compound, case, functional, Bader charge of O (one atom 3.8 Å from the defect's centre) [e], Bader charge of O (mean over 2 atoms 3.9 Å from the defect's centre) [e], Bader charge of O (one atom 4.0 Å from the defect's centre) [e], Bader charge of O (one atom 4.2 Å from the defect's centre) [e], Bader charge of O (one atom 4.3 Å from the defect's centre) [e], Bader charge of Si (one atom 4.4 Å from the defect's centre) [e]
alpha-quartz silicon(IV) oxide, "F dopant on an O site complexed with a F dopant on an O site (F_O–F_O), in the q = 0 charge state", r2SCAN, -1.61, -1.62, -1.61, -1.61, -1.62, 3.23